DFT results

Pr₂MoC₂ [No. 136] by r²SCAN -> density of states at the Fermi level 0.46 per eV per atom
Ag₃OsI₂F₆ [No. 12] by r²SCAN -> splitting between the top valence band and the next same-spin band 0.00 eV